Simulation summary

Within DFT-r2SCAN, Hf6RuIr5 [P2/m] is found to have a states at the Fermi level of 0.51 per eV per atom.
LaNiAuGe2 [P4/nmm] was studied in DFT-r2SCAN, where its calculated band gap equals 0.00 eV.